Calculated properties

- the gas-phase dissociative electron attachment e⁻ + NbCl5(thf) → NbCl4(thf)⁻ + Cl, thf: tetrahydrofuran: r2SCAN-D4//ωB97X-D3(BJ) (remark: not checked against measurements) thermochemical threshold at 0 K 1.17 eV
- gaseous S(NEtMe)2, name: bis(ethylmethylamido)sulfur: G0W0@ωB97X-D3(BJ)//ωB97X-D3(BJ) (remark: not checked against measurements) EB of occupied level 19 (numbered from the HOMO, degenerate levels grouped) 21.2 eV, EB of occupied level 20 (numbered from the HOMO, degenerate levels grouped) 21.8 eV, EB of occupied level 21 (numbered from the HOMO, degenerate levels grouped) 22.9 eV, EB of occupied level 22 (numbered from the HOMO, degenerate levels grouped) 24.1 eV, EB of occupied level 23 (numbered from the HOMO, degenerate levels grouped) 27.8 eV, EB of occupied level 24 (numbered from the HOMO, degenerate levels grouped) 28.8 eV